First-principles data

crystal; symmetry; theory; result
MgZnSe₂; I-42d; PET-OMat-S (machine-learned potential); volume 25.3 Å³ per atom
RbNaLi₂Te₂; P4mm; PET-OMat-S (machine-learned potential); "elastic constant C11 33.62 GPa; elastic constant C12 -1.74 GPa; elastic constant C13 -2.74 GPa; elastic constant C33 -2.95 GPa; elastic constant C44 5.80 GPa"